Computed values

Formula, Case, Functional, Remark, Distance between P and its 3rd closest As neighbor [Å], P–As stretching force constant for the 3rd nearest As atom [eV/Å²], 4th shortest P–B interatomic distance [Å], Spring constant along the line from phosphorus to the 4th closest boron atom [eV/Å²]
zinc-blende boron arsenide, "phosphorus in an interstitial position, net charge +1 e", PBEsol, "from a small supercell, whose images affect the defect strongly", 2.71, 4.2, 2.72, 0.2